Computed values

r2SCAN predicts that Lu$_{3}$Y$_{13}$O$_{24}$ in C2, monoclinic has a theoretical band gap of the nonpolar reference structure of 3.87 eV.
r²SCAN+U predicts that GdVO$_{3}$ in Pc, monoclinic has a theoretical band gap of the nonpolar reference structure of 0.52 eV.
r2SCAN gives SrMnOS in Cmc21 a theoretical band gap of the nonpolar reference structure of 2.34 eV.
r²SCAN+U gives MnTiV$_{2}$O$_{6}$ in P1, triclinic a theoretical band gap of the nonpolar reference structure of 0.98 eV.